formula, space group, case, theory, remark, mean density of states in a window of roughly ±0.4 eV centred on E_F [states/eV per atom]
ZrTaTi₆Si₈, Pmm2, -, TPSS, -, 0.592
spinel Mg₂VO₄, -, non-spin-polarized, r²SCAN, "doubtful: the average over energy may be far from the value at the Fermi level itself, and can even change the other way", 0.734
HfZrTiN3, P-6m2, "+1% biaxial strain in the (0001) plane, other dimensions held", LDA, -, 0.300
MgAl, R-3m, -, LDA, -, 0.416
ordered Hf₀.₄Zr₀.₆Se₂, R3̄m, -, r²SCAN, -, 0.244
Hf₅NbN₆, P3̄m1, +0.5% biaxial strain parallel to (0001), WC, -, 0.320
InCuO, C2/c, under an applied pressure of 2.5 GPa, r²SCAN+D3(BJ), -, 0.179
IrIn₆Si₂O₈, Fm3̄m, -, SCAN, doubtful, 0.141